Simulation summary

## CaNi2Zn3 in P6/mmm
optB86b-vdW results
density of states within about 0.4 eV of the Fermi level: 0.495 states/eV per atom

## LaYO3 in Pmn21
DFT-PBEsol results
volume: 14.0 Å³/atom

## Li4Nb4SO7 in Cm
DFT-r2SCAN results
energy of formation: -2.45 eV/atom

## Ga3Al3As2Sb4 in Pm, neutral antisite Ga on the Sb sublattice (site 3 of 4), 24-atom cell, chemical potentials of the pure elements
DFT-HSE06 results
remark: doubtful: it includes the strain energy of another functional's geometry
defect formation energy: 2.17 eV